Calculated properties

- LaCrAsS (P4/nmm): SCAN net spin moment 0.00 Bohr magnetons per atom
- zincblende aluminum phosphide (No. 216), -4.5% uniaxial strain along [110]: r²SCAN+D3(BJ) volume 19.9 Å³/atom
- Pb3S2Se (P-3m1), -2% biaxial strain in the (0001) plane: DFT (PBEsol) a-axis length 4.134 Å, lattice constant c 21.14 Å, calculated density 8.118 g/cm³, ⟨d_NN⟩ 2.959 Å, minimum distance from S to its nearest neighbors 2.938 Å, maximum first-shell bond length around sulfur 2.942 Å
- Ge4P2BrCl, isolated sheet, +6% uniaxial strain in its plane, at right angles to a shortest lattice vector, other dimensions held: DFT (PBEsol) (remark: doubtful) IP 5.40 eV